Calculated properties

At the DFT (r2SCAN) level, the Va_{O}-F_{O} complex in corundum (aluminum oxide) (net spin 0 μB at charge +1 and 1 μB at charge 0, in a metastable form at charge +1) (remark: such values missed their lab check) shows a relaxation energy (charge +1, from the geometry of charge 0) of 1.68 eV, a Huang Rhys factor (charge +1, from the geometry of charge 0) of 38, an effective phonon energy (charge +1, along the +1/0 configuration coordinate) of 37 meV, an effective phonon energy (charge 0, along the +1/0 configuration coordinate) of 42 meV and an emission width at 0 K (hole capture at charge 0) of 0.69 eV.